Computed values

Within r2SCAN meta-GGA, MgCdZn3Te5 in R3m (remark: without LO-TO splitting) is found to have a highest zone-center phonon of 282 cm⁻¹.

Pt₂PdZn₄ in I4/mmm, #139 was studied in r2SCAN meta-GGA, where its volume equals 15.4 Å³ per atom.

Within WC, TaNi5 in F-43m (+2.4% uniaxial strain along [111]) is found to have a density of states within about 0.2 eV of the Fermi level of 0.752 states/eV per atom.

Sc6O in P-31m (at 2 GPa) was studied in DFT (PBEsol), where its volume equals 19.6 Å³ per atom.

SrYAg₂ in P4/mmm, #123 was studied in HSE06 hybrid DFT, where its mean Fermi velocity equals 5.451 10⁵ m/s.

Within DFT (PBEsol), MgZnO₂ in P4̄m2, #115 (remark: without LO-TO splitting) is found to have a highest zone-center phonon of 607 cm⁻¹.

BeCd₄SSe₄ in Imm2, #44 was studied in SCAN+rVV10, where its formation energy equals -0.69 eV per atom.

Within PET-MAD-S 1.6+D3(BJ) (machine-learned potential), AlGa3Se4F4 in P3m1 is found to have a formation energy of -1.68 eV per atom.

Within DFT-LDA, Mo2Pt2Se7Te in P3m1 (on the lattice of Zr2Pt2Se7Te) is found to have a density of states within about 0.4 eV of the Fermi level of 0.690 states/eV per atom and a largest spin moment on one atom of 0.000 μB.

MgCd₂WO₆ in R3, #146 was studied in PET-OMat-S (machine-learned potential), where its lowest optical phonon at the zone centre (negative if imaginary) equals 19.71 cm⁻¹.

Within r2SCAN meta-GGA, ZnInGaSe4 in I-4 is found to have an electron effective mass of 0.15 electron masses.

thallium hexafluoroantimonate in C2/m, #12 ((001) biaxial strain, ε = -0.5%) was studied in HSE06+BSE, where its binding energy of the lowest direct exciton equals 2.424 eV, its energy of the lowest bright exciton equals 3.568 eV and its refractive index at 589 nm with excitons equals 1.724.